{"compound": "AlVO4", "space_group": "No. 12", "system": "temperature: 300 K", "method": "r²SCAN", "frequency below which heat is carried (50%) [cm-1]": 91, "frequency below which heat is carried (90%) [cm-1]": 312}
{"compound": "BaTaSbO6", "space_group": "No. 163", "system": "temperature: 600 K", "method": "r²SCAN", "frequency below which heat is carried (50%) [cm-1]": 56, "frequency below which heat is carried (90%) [cm-1]": 220}